We ran r2SCAN+rVV10 on a free-standing (101) film of 6 cation layers cut from tetragonal (P42/nmc) ZrO2 (indexed on a 3.6 × 3.6 × 5.2 Å cell, with 2 H2O taken up on each face, doped with 1 Si for Zr per 45 Å² cell, dopants in the second cation layer) (remark: not checked against measurements) and found that its mean effective coordination number of Si is 4.0, its mean bond length of Si is 1.678 Å, its mean Bader charge of Si is 3.20 e and its mean change in the bond vectors far from the dopants is 0.04 Å.